First-principles data

| Formula | Space group | System | Method | Remark | Result |
|---|---|---|---|---|---|
| cubic CeO2 | - | Ag interstitial | r2SCAN with HSE06 band edges | a lower state may be missing; such peaks were too low in GaN | free-to-bound emission peak (radiative electron capture, initial q = +2) 2.08 eV |
| cubic BAs | F-43m | Cd at the B position | r2SCAN with HSE06 band edges | not converged with the cell's size; such peaks were too low in GaN; this method missed its lab check on levels | free-to-bound emission peak (radiative electron capture, initial q = 0) 1.06 eV |
| α-Ga2O3 | R-3c | Ar interstitial | r2SCAN with HSE06 band edges | the carriers may be the host's own; a lower state may be missing; such peaks were too low in GaN | free-to-bound emission peak (radiative electron capture, initial q = +1) 0.86 eV |
| rhombohedral perovskite AlLaO3 | - | Ni interstitial | r2SCAN with HSE06 band edges | a lower state may be missing; such peaks were too low in GaN | free-to-bound emission peak (radiative electron capture, initial q = +2) 1.57 eV |
| ScAl7N8 | Cm | Sr on Al's site, an ordered alloy, on the 2a site with 4 N neighbours at a mean 1.91 Å | r2SCAN with HSE06 band edges + a polaron self-interaction correction | such peaks were too low in GaN; this method missed its lab check on levels | free-to-bound emission peak (radiative electron capture, initial q = 0) 3.05 eV |
| MgAl2O4 spinel | Fd-3m | Ba on Al's site | r2SCAN with HSE06 band edges + a polaron self-interaction correction | such peaks were too low in GaN; this method missed its lab check on levels | free-to-bound emission peak (radiative electron capture, initial q = 0) 3.88 eV |
| GaAl3P4 | P-43m | Cr on Al's site, an ordered alloy | r2SCAN with HSE06 band edges | such peaks were too low in GaN; this method missed its lab check on levels | free-to-bound emission peak (radiative electron capture, initial q = +1) 1.29 eV |
| bixbyite Dy2O3 | - | Re at the Dy position, site 8a, first coordination shell 6 × O, average site–O distance 2.28 Å | r2SCAN with HSE06 band edges | such peaks were too low in GaN | free-to-bound emission peak (radiative electron capture, initial q = +2) 2.19 eV |